Formula & Symmetry & Theory & Calculated bandgap energy [eV] \\
\hline
NiAs-type iron mononitride & - & HSE & 0.00 \\
C14H14AgClN4O6 & C2/c & HSE & 3.61 \\
Sr(XeF2)3(PF6)2 & C2/m & r2SCAN+rVV10 & 3.75 \\
FrRbHgF4 & I4mm & HSE & 3.68 \\